optB88-vdW on rev-vdW-DF2 geometries gives an ordered monolayer of the carboxylic acid C12H24O2 (R-COOH → RCOO* + ½ H2, R = undecyl) on bare Ta(110) (4.35 molecules per nm², 1 per cell) (remark: not checked against measurements; noisy by about 0.05 eV) a work function of the uncoated surface of 4.99 eV.